Formula & Case & Functional & Remark & Thermodynamic transition level ε(+4/+3) relative to the valence band maximum of amorphous In3GaZn2O8 [eV] \\
\hline
near-interface C_O plus H in an a-HfO2/a-In3GaZn2O8 stack & in the amorphous In3GaZn2O8, 0.5 Å away from interface 1 & HISS & one site in one model; a metastable level in HSE06; the passivant doesn't stay bonded at the defect; includes a wider rearrangement of the stack; the same calculation in HSE06 missed its lab check & 1.98 \\